First-principles data

Q: What does anisotropic Eliashberg theory in r2SCAN give for LiSc2O3 in Immm (spin-orbit: if heavy)?
A: The superconducting temperature by anisotropic Eliashberg theory in r2SCAN, with any correction for spin-orbit coupling is 1.9 K.

Task: estimate the DFT (r2SCAN) result for TiW5Re2 in R-3m.
Answer: mean ε2 of the transitions between bands from 800 to 2500 nm 57.4, mean absorption of a small sphere in water from 700 to 1350 nm 4.3 μm² per μm³ and mean absorption of a small sphere in water from 400 to 700 nm 10.3 μm² per μm³

Q: What does a photodiode's simulation (drift-diffusion from r2SCAN and HSE06, with an input set by hand) give for Ba15SrBi8Al8O48 in F-43m (wavelength: 580, thickness: 500, diameter: 5, bias: 0, gap: HSE06, bands: semilocal, electron mobility: 260) (remark: with an input set by hand)?
A: The photodiode bandwidth is 21.16 GHz, the quantum efficiency at 580 nm is 97 %, the bandwidth-efficiency product is 20.60 GHz and the saturation current density is 2482.4 A/cm².

Q: What does phonons alone in PBEsol, with the spins held in order, at 300 K give for Co2GaGe in Fm-3m?
A: The phonon-limited mean free path of electrons at 300 K is 14.2 nm and the phonon-limited resistivity at 300 K is 12.17 μΩ cm.